First-principles data

Compound & Space group & expt. & Method & Result \\
\hline
Cs$_{3}$Sb$_{2}$I$_{6}$Cl$_{3}$ & P3m1, trigonal & - & r2SCAN+rVV10 & density ρ 4.23 g cm⁻³; cohesive energy (E$_{coh}$) 2.71 eV/atom \\
Cs$_{2}$MgH$_{4}$ & Pnma, orthorhombic & - & r2SCAN+rVV10 & density ρ 3.10 g cm⁻³; energy relative to competing phases 13 meV atom⁻¹; cohesive energy (E$_{coh}$) 2.17 eV/atom \\
CaGa$_{2}$Br$_{5}$Cl & P2$_{1}$2$_{1}$2$_{1}$, orthorhombic & - & r2SCAN+rVV10 & density ρ 3.91 g cm⁻³; energy relative to competing phases 9 meV atom⁻¹; cohesive energy (E$_{coh}$) 3.29 eV/atom \\
Hf$_{2}$NiP & Amm2, orthorhombic & - & PBEsol & density ρ 11.77 g cm⁻³; DOS(E$_{F}$) 0.61 per eV per atom \\
PbYCuSe3 & Cmcm & PbYCuSe3 (orthorhombic): density 6.9279 g/cm³ (calculated from X-ray cell) & r²SCAN & density ρ 6.80 g cm⁻³; energy relative to competing phases -6 meV atom⁻¹; cohesive energy (E$_{coh}$) 4.26 eV/atom \\
Rb$_{2}$TlBiF$_{6}$ & I4/m, tetragonal & - & r²SCAN & density ρ 5.36 g cm⁻³; energy relative to competing phases 53 meV atom⁻¹; cohesive energy (E$_{coh}$) 3.70 eV/atom \\
lanthanum monobromide & R-3m, rhombohedral & - & r2SCAN+rVV10 & density ρ 5.05 g cm⁻³ \\
PrPtCd$_{4}$ & Cmcm, orthorhombic & - & r²SCAN & density ρ 9.39 g cm⁻³; energy relative to competing phases 51 meV atom⁻¹; DOS(E$_{F}$) 0.60 per eV per atom \\